CsCu$_{2}$NbTe$_{4}$ (Pna2$_{1}$) by r²SCAN+rVV10 -> volume per atom 31.7 Å³/atom
Hf$_{2}$Se$_{4}$Ti (C2/m) by r2SCAN -> volume per atom 21.6 Å³/atom